DFT results

compound  space group  theory  volume [Å³ per atom]
orthorhombic Ga1 La2 Te1  No. 63  r2SCAN meta-GGA  31.6
HfTe  P-6m2  r2SCAN meta-GGA  23.4
Sc4Rh2AuCu  R-3m  DFT (PBEsol)  17.0
orthorhombic As1 Cu1 Li1 Na1  No. 40  PBEsol+U  18.2
orthorhombic Cu1 Ge2 Mn5  No. 38  DFT (PBEsol)  11.7
VMoS3Se  Cm  r2SCAN+D3(BJ)  18.2
cubic Co1 Pt1 Zn2  No. 225  PET-OMat-S (machine-learned potential)  13.3
Nb2CrRu  P4/mmm  MACE-MPA-0 (machine-learned potential)  15.4
hexagonal Au3 Ca3 P1 Sb2  No. 189  PET-OMat-S (machine-learned potential)  23.4
monoclinic Cd1 Se1 Sn5 Te5  No. 8  PET-MAD-S 1.6 (machine-learned potential)  31.6
orthorhombic Mo1 Si1 Zr1  No. 62  DFT (PBEsol)  16.5
tetragonal Cr1 Ti1 V2  No. 123  PET-OMat-S (machine-learned potential)  13.8